Within PBEsol, diffusion of the pair of substitutional P and a vacancy on Ni sites along the Σ7 (321)[-111] symmetric tilt grain boundary in CsCl-type NiAl (remark: not checked against measurements; a path might leave an antisite behind) is found to have a lowest activation energy for migration along the boundary minus that in the bulk of -0.21 eV and a migration barrier in the easiest direction minus the bulk's, plus the segregation energy of -1.63 eV.
diffusion of the pair of substitutional Al and a vacancy on Ta sites along the (10-13) twin boundary in WC-type TaN was studied in r2SCAN (remark: not checked against measurements; not relaxed in its magnetic state), where its lowest activation energy for migration along the boundary minus that in the bulk equals -0.88 eV and its migration barrier in the easiest direction minus the bulk's, plus the segregation energy equals -3.73 eV.
Within RPBE, diffusion of the interstitial F along the coincidence interface of Si-terminated CoSi2(111) with β-Si3N4(0001) (matched at 4:1 surface cells, rotated by 0°, Si3N4 strained by -1.2% and -1.2%) (remark: the same calculation in r2SCAN missed its lab check; an idealized interface; some host atoms leave their sites in the lowest form; depends on the coverage, as the cell is narrow) is found to have a lowest activation energy for migration along the boundary minus that in the bulk of -0.05 eV and a migration barrier in the easiest direction minus the bulk's, plus the segregation energy of -1.65 eV.
Within PBEsol, diffusion of the pair of substitutional P and a vacancy on Ni sites along the (110) twin boundary in MnP-type NiSi (remark: not checked against measurements; a path might leave an antisite behind; the defect's lowest form includes an antisite, and might come apart) is found to have a lowest activation energy for migration along the boundary minus that in the bulk of -0.37 eV and a migration barrier in the easiest direction minus the bulk's, plus the segregation energy of -1.09 eV.